Task: estimate the r²SCAN result for CaHgSn [P63/mmc, hexagonal].
Answer: ρ_calc 7.26 g/cm^3, decomposition energy ΔEd (compound minus competing phases) 75 meV atom⁻¹, cohesive energy of the solid 2.46 eV/atom and electronic density of states at the Fermi level N(EF) 0.20 per eV per atom

Q: What does r²SCAN give for CuMnWTe4 [P-42c]?
A: The ρ_calc is 6.30 g/cm^3, the decomposition energy ΔEd (compound minus competing phases) is 117 meV atom⁻¹ and the cohesive energy of the solid is 3.58 eV/atom.

Task: estimate the r²SCAN result for half-Heusler MgPdSb.
Answer: ρ_calc 6.72 g/cm^3, cohesive energy of the solid 3.45 eV/atom and electronic density of states at the Fermi level N(EF) 0.40 per eV per atom

Task: estimate the r²SCAN result for YOsIrB2 [Fdd2].
Answer: ρ_calc 11.22 g/cm^3, decomposition energy ΔEd (compound minus competing phases) -30 meV atom⁻¹, cohesive energy of the solid 7.07 eV/atom and electronic density of states at the Fermi level N(EF) 0.21 per eV per atom

Task: estimate the r²SCAN result for WCoSi [Cmcm, orthorhombic].
Answer: ρ_calc 12.52 g/cm^3, decomposition energy ΔEd (compound minus competing phases) -37 meV atom⁻¹, cohesive energy of the solid 6.14 eV/atom and electronic density of states at the Fermi level N(EF) 0.58 per eV per atom

Q: What does r²SCAN give for La3NiSi3 [Imm2, orthorhombic]?
A: The ρ_calc is 5.64 g/cm^3 and the cohesive energy of the solid is 5.12 eV/atom.

Task: estimate the r2SCAN+rVV10 result for Ba4NI4Cl [I222, orthorhombic].
Answer: ρ_calc 4.59 g/cm^3, decomposition energy ΔEd (compound minus competing phases) 21 meV atom⁻¹ and cohesive energy of the solid 4.04 eV/atom

Task: estimate the r²SCAN result for Ba3Lu2O6 [I4/mmm, tetragonal].
Answer: ρ_calc 7.20 g/cm^3, decomposition energy ΔEd (compound minus competing phases) 16 meV atom⁻¹ and cohesive energy of the solid 6.16 eV/atom

Q: What does r²SCAN give for TiFeSi [Ima2, orthorhombic] (spin-restricted)?
A: The ρ_calc is 5.76 g/cm^3, the cohesive energy of the solid is 5.25 eV/atom and the electronic density of states at the Fermi level N(EF) is 0.37 per eV per atom.
When TiFeSi (ordered Fe2P-type superstructure, orthorhombic, Ima2) is measured, the density is 5.51 g/cm³ (X-ray density).

Task: estimate the r²SCAN result for Ce2CoCu3Si4 [P42/nnm].
Answer: ρ_calc 6.60 g/cm^3, decomposition energy ΔEd (compound minus competing phases) 9 meV atom⁻¹, cohesive energy of the solid 4.92 eV/atom and electronic density of states at the Fermi level N(EF) 0.74 per eV per atom

Q: What does r²SCAN give for W2ReCo [Cmcm, orthorhombic]?
A: The ρ_calc is 17.53 g/cm^3, the decomposition energy ΔEd (compound minus competing phases) is 160 meV atom⁻¹, the cohesive energy of the solid is 6.90 eV/atom and the electronic density of states at the Fermi level N(EF) is 0.69 per eV per atom.

Task: estimate the r2SCAN+U result for Co(SO4)F [C2/c, monoclinic].
Answer: ρ_calc 3.44 g/cm^3 and decomposition energy ΔEd (compound minus competing phases) 32 meV atom⁻¹